Simulation summary

Within r²SCAN molecular dynamics, the recoil ejection of SiH from the surface of 4H-SiC(0001) with each top-layer Si atom saturated by one H (kick 25° from the outward normal at a random open azimuth to the group SiH as a whole, which has 3 Si-C bonds to the surface and whose Si lies 1.49 Å below the highest atom, 0.98 nm² cell at 0 K, one trajectory after a recoil of 14.91 eV) is found to have a surface-normal KE of SiH at 6.51 fs of 10.13 eV, a surface-normal KE of SiH at 12.6 fs of 6.89 eV, a surface-normal KE of SiH at 21.88 fs of 3.59 eV, a surface-normal KE of SiH at 32.69 fs of 2.23 eV, a surface-normal KE of SiH at 47.35 fs of 1.34 eV and a surface-normal KE of SiH at 64.85 fs of 1.17 eV.